Calculated properties

* In-Zn-O in the amorphous phase (In:Zn at. ratio 1:5), In atom (bonded to 5 O at 2.09 to 2.41 Å), non-defective cell, melt-quench realization 6: DFT-r2SCAN (remark: such values missed their lab check, which had only other elements; a learned potential made the glass) quadrupole coupling C_Q of ¹¹⁵In 185 MHz, field-gradient asymmetry η 0.64
* amorphous phase of In-Ga-Zn-O with 4:1:1 cation stoichiometry, In atom (bonded to 5 O at 2.06 to 2.47 Å), non-defective cell, melt-quench realization 6: HSE06 on r²SCAN geometries (remark: such values missed their lab check, which had only other elements; a learned potential made the glass) quadrupole coupling C_Q of ¹¹⁵In -199 MHz
* amorphous phase of In-Ga-Zn-O with 2:1:1 cation stoichiometry, In atom (bonded to 6 O; 3.90 Å from the defect) at an O vacancy holding two H (charge 0; as two H on metals; the missing O was bonded to 1 In, 2 Ga and 1 Zn; nearest metals Ga at 1.7 Å, Zn at 1.8 Å, In at 2.2 Å, Ga at 3.1 Å and In at 3.7 Å): LAK on r²SCAN geometries (remark: such values missed their lab check, which had only other elements; a learned potential made the glass) quadrupole coupling C_Q of ¹¹⁵In -107 MHz
* amorphous phase of In-Ga-Zn-O with 1:3:6 cation stoichiometry, In atom (bonded to 5 O at 2.10 to 2.29 Å), non-defective cell, melt-quench realization 7: HSE06 on r²SCAN geometries (remark: such values missed their lab check, which had only other elements; a learned potential made the glass) quadrupole coupling C_Q of ¹¹⁵In 164 MHz